{"formula": "gaseous InH3(NCMe)", "case": "name: (acetonitrile)trihydridoindium", "xc": "binary-encounter-Bethe (BEB) theory on G0W0 levels//ωB97X-D3(BJ)", "remark": "not checked against measurements", "ionization rate constant K_iz for Maxwellian electrons at T_e = 2 eV [m³/s]": 4.4e-16, "ionization rate constant K_iz for Maxwellian electrons at T_e = 3 eV [m³/s]": 3.2e-15, "ionization rate constant K_iz for Maxwellian electrons at T_e = 5 eV [m³/s]": 1.8e-14, "ionization rate constant K_iz for Maxwellian electrons at T_e = 10 eV [m³/s]": 8.8e-14}
{"formula": "gaseous Co(NH2)(cod)", "case": "name: amido(1,5-cyclooctadiene)cobalt", "xc": "binary-encounter-Bethe (BEB) theory on Hartree-Fock orbitals with an ωB97M-V threshold", "remark": "not checked against measurements", "ionization rate constant K_iz for Maxwellian electrons at T_e = 2 eV [m³/s]": 1.2e-15, "ionization rate constant K_iz for Maxwellian electrons at T_e = 3 eV [m³/s]": 6.5e-15, "ionization rate constant K_iz for Maxwellian electrons at T_e = 5 eV [m³/s]": 3.4e-14, "ionization rate constant K_iz for Maxwellian electrons at T_e = 10 eV [m³/s]": 1.6e-13}
{"formula": "gaseous P(tBu)Cl2", "case": "name: (tert-butyl)dichlorophosphine", "xc": "binary-encounter-Bethe (BEB) theory on G0W0 levels//ωB97X-D3(BJ)", "remark": "not checked against measurements", "ionization rate constant K_iz for Maxwellian electrons at T_e = 2 eV [m³/s]": 4.6e-16, "ionization rate constant K_iz for Maxwellian electrons at T_e = 3 eV [m³/s]": 4.1e-15, "ionization rate constant K_iz for Maxwellian electrons at T_e = 5 eV [m³/s]": 2.9e-14, "ionization rate constant K_iz for Maxwellian electrons at T_e = 10 eV [m³/s]": 1.5e-13}